First-principles data

Crystal; Symmetry; Method; Result
monoclinic PbHgBr3; C2/m, No. 12; r2SCAN; "hole mass in the heaviest direction 4.62 mₑ; holes' distance to the next band at their edge 0.47 eV; electrons' least distance to the next band, among the states near their edge 1.35 eV; holes' least distance to the next band, among the states near their edge 0.11 eV; mean mass of the heavier carrier in r2SCAN 2.04 mₑ; ratio of the heavier carrier's mean mass to the lighter one's in r2SCAN 2.02"
cubic AgIr2S4; Fd-3m, No. 227; r2SCAN, from the optical spectrum; plasma energy of the free electrons 2.10 eV